crystal, space group, case, method, remark, result
Si₃GeSn₂, "P3m1, No. 156", "Al(Si) defect (site 5 of 6), 1 out of 18", r2SCAN+rVV10, -, DOS within ~0.4 eV of E_F 0.129 states/eV per atom
TiTaNb₂Co₈, "P4̄m2, No. 115", "Nb(Co) (q = 0) defect (site 2 of 2), supercell of 24 atoms", BEEF-vdW, -, DOS within ~0.4 eV of E_F 1.460 states/eV per atom; near-E_F spin polarization -7.64 %; net magnetic moment of the simulation cell (spin only) 3.826 μB; largest atomic spin magnetic moment 0.491 μB
Sc₃As₂Te, "C2/m, No. 12", -, LDA, -, DOS within ~0.4 eV of E_F 0.343 states/eV per atom
Ti₃Si, "Pm3̄n, No. 223", -, rVV10, -, DOS within ~0.4 eV of E_F 1.444 states/eV per atom
MnFe₂Pt₂Ni₅, "C2/m, No. 12", -, PBEsol, -, DOS within ~0.4 eV of E_F 0.987 states/eV per atom; near-E_F spin polarization -27.74 %; largest atomic spin magnetic moment 3.222 μB
InGaTe₂, "P3m1, No. 156", "Tl(In) defect (site 1 of 4), doped with 25% thallium", rev-vdW-DF2, -, DOS within ~0.4 eV of E_F 0.071 states/eV per atom
Ti₄GaN₂, "Cmcm, No. 63", -, r2SCAN, -, DOS within ~0.4 eV of E_F 0.451 states/eV per atom
NbW₄S₁₀, "Cm, No. 8", "Va(S) (q = 0) defect (site 6 of 10), supercell of 30 atoms", r2SCAN-L, -, DOS within ~0.4 eV of E_F 0.262 states/eV per atom
V₄Ru₈GaSi₃, "Pmmm, No. 47", -, HLE17, -, DOS within ~0.4 eV of E_F 0.578 states/eV per atom; near-E_F spin polarization 66.86 %; largest atomic spin magnetic moment 1.745 μB
La₃SnO₂, "I4/mmm, No. 139", -, r2SCAN+D3(BJ), -, DOS within ~0.4 eV of E_F 0.395 states/eV per atom
Nb₈As₃P₅, "Cmm2, No. 35", "Va(Nb) (q = 0) defect (site 3 of 5), supercell of 32 atoms", vdW-DF3-opt1, -, DOS within ~0.4 eV of E_F 0.454 states/eV per atom
ZrTiV2Si8, P1, "neutral Si vacancy (next to 6 Si, 2 Ti, 2 V and 2 Zr), 36-atom cell", r2SCAN, -, DOS within ~0.4 eV of E_F 0.396 states/eV per atom
Hf₉InGa₂₆, "I4̄m2, No. 119", -, HSE03, -, DOS within ~0.4 eV of E_F 0.232 states/eV per atom
In₃N₂As, "P3m1, No. 156", "S(N) defect (site 1 of 2), 1 out of 8", PBEsol, -, DOS within ~0.4 eV of E_F 0.175 states/eV per atom
Ti₂RhNiSb₂, "R3m, No. 160", "Va(Ti) (q = 0) defect (10-fold site), supercell of 24 atoms", TM, -, DOS within ~0.4 eV of E_F 0.119 states/eV per atom
ZrPd₂Ag, "P4/mmm, No. 123", "Va(Pd) (q = 0) defect, supercell of 32 atoms", PBEsol, -, DOS within ~0.4 eV of E_F 0.452 states/eV per atom
Ca₄MgNbO₆, "C2/m, No. 12", -, PBEsol, -, DOS within ~0.4 eV of E_F 0.475 states/eV per atom; formation energy referenced to the C2/m phases of Mg₅NbO₆ and Ca₅NbO₆ 18.63 meV atom⁻¹
YSc₂Hf₃CN₅, "Cm, No. 8", -, TM, -, DOS within ~0.4 eV of E_F 0.186 states/eV per atom
MgPdGa, "I4mm, No. 107", -, r2SCAN, -, DOS within ~0.4 eV of E_F 0.271 states/eV per atom
BaAg2IrF8, P2/m, "neutral Cu interstitial, 36-atom cell", r2SCAN, "doubtful: the average over energy may be far from the value at the Fermi level itself, and can even change the other way", DOS within ~0.4 eV of E_F 0.304 states/eV per atom
Ca₂Ir₃RhP₄, "C222, No. 21", -, LDA, -, DOS within ~0.4 eV of E_F 0.441 states/eV per atom
Pt₃Pd₁₃, "Amm2, No. 38", "Va(Pd) (q = 0) defect (site 6 of 7), supercell of 32 atoms", SOGGA11, -, DOS within ~0.4 eV of E_F 1.644 states/eV per atom
Sc₃C₂Sb, "P6₃/mmc, No. 194", "Sb(Sc) (q = 0) defect (3-fold site), supercell of 36 atoms", r2SCAN, -, DOS within ~0.4 eV of E_F 0.380 states/eV per atom
MgRh₂NiC, "P4/mmm, No. 123", "Ag(Rh) defect, 1 out of 12", PBEsol, -, DOS within ~0.4 eV of E_F 0.415 states/eV per atom
NbPt₃, "P2₁/m, No. 11", "Mn(Pt) defect (site 1 of 4), doped with 8.33% manganese", r2SCAN, -, DOS within ~0.4 eV of E_F 0.484 states/eV per atom; near-E_F spin polarization -14.34 %; net magnetic moment of the simulation cell (spin only) 3.35 μB; largest atomic spin magnetic moment 3.879 μB
Ti₃WGeSi₇, "P2, No. 3", "Va(Si) (q = 0) defect (site 5 of 7), supercell of 36 atoms", r2SCAN+SOC, -, DOS within ~0.4 eV of E_F 0.352 states/eV per atom
Mg9In2Al, P4/mmm, "Ca substituting for Mg (site 1 of 4), 1 in 36", r2SCAN+SOC, -, DOS within ~0.4 eV of E_F 0.392 states/eV per atom
ScZrN, "P3m1, No. 156", "P(N) defect, 1 out of 9", OFR2, -, DOS within ~0.4 eV of E_F 0.739 states/eV per atom
YAgAl2, C2/m, "neutral Y vacancy (16-fold site), 36-atom cell", PBEsol, -, DOS within ~0.4 eV of E_F 0.493 states/eV per atom
Sr₄MoAlO₈, "Cmmm, No. 65", "Va(O) (q = 0) defect (next to 1 Al), supercell of 28 atoms", PBEsol, -, DOS within ~0.4 eV of E_F 0.270 states/eV per atom; near-E_F spin polarization 83.99 %; net magnetic moment of the simulation cell (spin only) 4 μB
Hf3Fe2Ni, P4/mmm, -, HSE12, -, DOS within ~0.4 eV of E_F 0.408 states/eV per atom
La₂PdCu₃Al₄, "P4̄m2, No. 115", "La(Pd) (q = 0) defect, supercell of 40 atoms", r2SCAN+SOC, -, DOS within ~0.4 eV of E_F 0.554 states/eV per atom